Computed values

With RPBE at r2SCAN's lattice, we obtain for Mg on Si's site in 4H-SiC (P63mc) (4H polytype, charge +1, C3v symmetry, local vibrational mode: the 3rd highest of 3, mostly of atoms other than the defect's Mg, in a phonon gap) (remark: its lab check passed, but had no case like this) a harmonic frequency of 639 cm^-1.
Calculations on the band of the C-H stretch of CH3 bonded to N (mixed with the symmetric C-H stretch of CH3 bonded to Si; 2 modes per cell) at the reacting site after the step SiMe3(NMe2) → SiMe3* + NMe2* on pristine Cu(111) slab (0.9 nm² per periodic cell) with rev-vdW-DF2 (remark: such values missed their lab check in r2SCAN+rVV10; the product may have lower forms) yield a mean harmonic wavenumber weighted by IR intensity of 2901 cm^-1.
Calculations on the band of the bend of OH bonded to Si (the higher in wavenumber of 2 such; one mode per cell) at the reacting site after the step Ge-O-H* + Hf(NMe2)4 → Ge-O-Hf(NMe2)3* + HNMe2 (earlier: GeCl4 binds at O-H and loses Cl as HCl, then H2O replaces the grafted group's Cl with OH, releasing HCl (three times)) on OH-terminated α-cristobalite SiO2(101) with 4.9 single Si-OH groups per nm² (1.6 nm² per periodic cell) with rev-vdW-DF2 (remark: such values missed their lab check in r2SCAN+rVV10; the product may have lower forms) yield a harmonic vibrational frequency of 1099 cm^-1.
With PBEsol at r2SCAN's lattice, we obtain for the complex formed by a substitutional B impurity at the Ga site and a substitutional B impurity at the Ga site in wurtzite GaN (charge +1, C1 symmetry, local vibrational mode: the 3rd highest of 13 found about its light atoms, mostly of atoms other than the defect's B and B) (remark: further local modes may be missing) a harmonic frequency of 799 cm^-1.